SrYPb6 (space group #225) by HSE (remark: doubtful) → mixing energy relative to YPb3 and SrPb3 in the Pm-3m structure 0.404 meV/atom